Computed values

When AlCr<sub>2</sub>NaO<sub>8</sub> (space group C2/m) is calculated with r2SCAN, the m<sub>e</sub>* is 2.60 m0.

We ran r²SCAN+rVV10 on post-aragonite calcium carbonate (space group Pmmn) (remark: doubtful) and found that its m<sub>e</sub>* is 1.95 m0.

When C<sub>4</sub>Cl<sub>6</sub>Ge<sub>2</sub>O<sub>4</sub>Ru (space group P2<sub>1</sub>/c) (at p = 2 GPa) is calculated with r²SCAN+D3(BJ) (remark: doubtful), the m<sub>e</sub>* is 8.39 m0.

When Mo<sub>2</sub>S<sub>2</sub>SeTe (space group P3m1) ((0001)-plane biaxial strain: -3%, cell clamped out of plane) is calculated with LDA, the m<sub>e</sub>* is 0.49 m0.

When lanthanum yttrium oxide (LaYO<sub>3</sub>) (space group Imma) (+2% biaxial strain parallel to (100)) is calculated with mBJ (remark: doubtful), the m<sub>e</sub>* is 4.45 m0.

When a 2D slab of GaInSSe is calculated with WC, the m<sub>e</sub>* is 0.30 m0.

We ran PBEsol on KBrCl6 (space group C2/m) (remark: doubtful) and found that its m<sub>e</sub>* is 0.53 m0.

When O<sub>8</sub>Si<sub>3</sub>Ti (space group P2/m) is calculated with optB86b-vdW (remark: doubtful), the m<sub>e</sub>* is 1.14 m0.